Calculated properties

hexagonal SrZnGe (P6$_{3}$/mmc, No. 194) | r2SCAN+rVV10 | plasmonic quality factor −ε$_{1}$/ε$_{2}$ at 633 nm 0.00 | reflectance R at λ = 633 nm 54 % | light transmittance τ$_{v}$ of a layer of thickness 10 nm under daylight illumination 21 % | reflectance difference between polarizations at 633 nm 10 points
WAlB (Cmcm) | r²SCAN | plasmonic quality factor −ε$_{1}$/ε$_{2}$ at 633 nm 0.00 | reflectance R at λ = 633 nm 38 % | reflectance difference between polarizations at 633 nm 16 points | ratio of the two largest principal plasma energies (smaller/larger) 0.76